Computed values

crystal; case; functional; remark; result
cyclo[CCHCHCHCHCH] adsorbed on Si-terminated tetragonal MoSi2(112); -; rev-vdW-DF2; -; "shortest bond from adsorbate C to surface Si 1.89 Å; longest C-C bond length within the adsorbate 1.41 Å"
star-C4 adsorbed on Ni/Si-terminated NiSi(111); star-C4: three bare carbon atoms around a fourth; rev-vdW-DF2; the surface itself rearranges; "shortest bond from adsorbate C to surface Si 1.84 Å; shortest bond from adsorbate C to surface Ni 1.91 Å; longest C-C bond length within the adsorbate 1.47 Å"